DFT results

Hf2CoSn(010) surface (P2_1/m, No. 11), thickness t = 3.6 Å
functional: PBEsol
density of states within about 0.2 eV of the Fermi level: 0.927 states/eV per atom

Mg3YSc3(0001) surface (P6_3/m, No. 176), thickness t = 7.8 Å
functional: r2SCAN+D3(BJ)-ATM
density of states within about 0.2 eV of the Fermi level: 1.687 states/eV per atom

Ta4Mo, (001) slab, film thickness ~8 Å, {100}-oriented with respect to the parent cubic axes, Nb in place of the outermost Ta
functional: LDA (VWN)
density of states within about 0.2 eV of the Fermi level: 1.179 states/eV per atom

FeRh5Pt4 (P4/mmm, No. 123)
functional: vdW-DF-cx
remark: not the ground state
density of states within about 0.2 eV of the Fermi level: 1.546 states/eV per atom
spin polarisation near the Fermi level: 3.91 %
largest spin moment on one atom: 2.389 μB

SrCo4Ge6(001) surface (I-42m, No. 121), thickness t = 12.8 Å
functional: HSE06
density of states within about 0.2 eV of the Fermi level: 0.337 states/eV per atom

Ta2Nb5 (R-3m), (0001) surface, 13.3 Å film
functional: HSE12s
density of states within about 0.2 eV of the Fermi level: 1.083 states/eV per atom

Mn2AuC (R-3m), (11-20) surface, 7.2 Å film
functional: WC
density of states within about 0.2 eV of the Fermi level: 0.598 states/eV per atom
spin polarisation near the Fermi level: -34.10 %
largest spin moment on one atom: 3.085 μB

Y2ScGa6(10-10) surface (P6/mmm, No. 191), thickness t = 12.7 Å
functional: r2SCAN
density of states within about 0.2 eV of the Fermi level: 0.473 states/eV per atom